Calculated properties

unsupported 8-cation-layer HfO2 (112) slab cleaved from the tetragonal P42/nmc phase, 1 O replaced with 1 NH per face per 36 Å² surface unit cell, indices based on a 3.6 × 3.6 × 5.2 Å unit cell
functional: r²SCAN+rVV10
remark: not checked against measurements; it may have no barrier to the lower form; only metastable
mean d(N–cation) of interior N with 4 cation neighbours: 2.12 Å
mean Bader charge of N bound to 4 cations inside the film: -1.64 e